First-principles data

crystal & case & functional & remark & common logarithm of the desorption rate coefficient k$_{des}$ in s⁻¹ at 200 °C & common logarithm of the desorption rate coefficient k$_{des}$ in s⁻¹ at 300 °C & common logarithm of the desorption rate coefficient k$_{des}$ in s⁻¹ at 400 °C \\
\hline
AlI(ads) on Al$_3$Ti(110) with Al termination & - & detailed balance with unit sticking on rev-vdW-DF2 & this method missed its lab check on binding energies & -6.6 & -2.7 & 0.0 \\
CH$_3$F on Al/Co-terminated CoAl(110) & - & detailed balance with unit sticking on r2SCAN+rVV10//rev-vdW-DF2 & the same calculation in rev-vdW-DF2 missed its lab check on binding energies; the slab's lower magnetic state isn't used & 12.1 & 12.4 & 12.5 \\
MoOF$_4$ on the (111) surface of molybdenum & - & detailed balance with unit sticking on r2SCAN+rVV10//rev-vdW-DF2 & the same calculation in rev-vdW-DF2 missed its lab check on binding energies; some starts fell apart, so it may be short-lived & -39.3 & -29.4 & -22.4 \\
SiFI3 on CsCl-structured RuSi(110), mixed Ru/Si termination & - & detailed balance with unit sticking on r2SCAN+rVV10//rev-vdW-DF2 & the same calculation in rev-vdW-DF2 missed its lab check on binding energies; some starts fell apart, so it may be short-lived & 5.1 & 7.2 & 8.6 \\
Al(CH3CH(CH2)CH3)2(N(CH3)2) adsorbed on Al-terminated γ-TiAl(110) & - & detailed balance with unit sticking on r2SCAN+rVV10//rev-vdW-DF2 & the same calculation in rev-vdW-DF2 missed its lab check on binding energies; the slab's lower magnetic state isn't used & -0.6 & 2.9 & 5.4 \\
Si2H6 adsorbed on Si/Ti-terminated C54-TiSi2(131) (axes a < b < c) & - & detailed balance with unit sticking on RPBE//rev-vdW-DF2 & the same calculation in rev-vdW-DF2 missed its lab check on binding energies & 9.9 & 11.1 & 11.9 \\
HCN on Al-terminated θ-CuAl$_2$(001) & - & detailed balance with unit sticking on RPBE//rev-vdW-DF2 & the same calculation in rev-vdW-DF2 missed its lab check on binding energies; the surface itself rearranges & 5.8 & 7.8 & 9.2 \\
Al(Me-amd)(CH3)2 adsorbed on Ni(111) & Me-amd: N,N'-dimethylacetamidinate & detailed balance with unit sticking on r2SCAN+rVV10//rev-vdW-DF2 & the same calculation in rev-vdW-DF2 missed its lab check on binding energies & -0.9 & 2.9 & 5.5 \\